With r2SCAN with HSE06 band edges, we obtain for a missing silicon atom (VSi) in MgBeSi2P4 in I-4 (2d position, fractional coordinates 0, 0.5, 0.75) a 300 K emission peak width (FWHM) for capture of a CBM electron by the +1 charge state of 0.35 eV.
With DFT (r2SCAN), we obtain for a neutral missing nitrogen atom (VN) in ε-Ni3N (N-rich chemical potentials) a formation enthalpy of 0.85 eV.
Calculations on a (0001) slab of AlB2-type MnB2 (terminated by half a plane of Mn over 2 B) with DFT (r2SCAN) yield a site-projected magnetic moment of the outermost Mn atoms of 3.28 μ_B.
Calculations on the (101) surface of Cs2TlBr5 in Pnma (ending in CsTlBr over Br) with r2SCAN+rVV10 yield an offset of occupied surface levels above the VB edge of 0.70 eV, a depth of empty surface states below the conduction band minimum of 0.48 eV and a directionally averaged tensile surface stress of 0.2 N/m.
With DFT (r2SCAN), we obtain for a random alloy of ZnO0.969S0.031 in F-43m a volume per atom of 12.0 Å^3/atom.
With DFT (r2SCAN), we obtain for the (101) surface of Mn3Sn2 in Pnma (ending in Sn over 2 Mn) a site-projected magnetic moment of the outermost Mn atoms of 4.12 μ_B.
Calculations on a carbon dopant on a silicon site (CSi) in β-Si3N4 with hybrid DFT (HSE06) (remark: shallow levels aren't counted) yield a highest thermodynamically stable charge state of 1 e.
With r2SCAN+rVV10, we obtain for a (010) slab of La6PS5 in C2/m (terminated by La2S2 over La2PS) a directionally averaged tensile surface stress of 1.0 N/m.